When an isolated Al adatom on Al(111) biaxially stretched by 1.5% is calculated with r2SCAN+rVV10, the adatom–Al bond length (shortest) at the most stable site is 2.64 angstrom, the adsorption height at the most stable site, measured from the clean surface's topmost atom is 1.96 angstrom, the Bader charge at the most stable site is 0.16 e, the abs(ms) of the adatom from Hirshfeld partitioning, lowest-energy adsorption site is 0.00 μB and the energy in the hcp hollow less that in the fcc hollow is -0.047 eV.

When an isolated Ru adatom on a monolayer of Al grown pseudomorphically on Ru(0001) is calculated with r2SCAN+rVV10 (remark: the added element's arrangement is assumed), the adatom–Al bond length (shortest) at the most stable site is 2.29 angstrom, the adsorption height at the most stable site, measured from the clean surface's topmost atom is 1.64 angstrom and the abs(ms) of the adatom from Hirshfeld partitioning, lowest-energy adsorption site is 0.00 μB.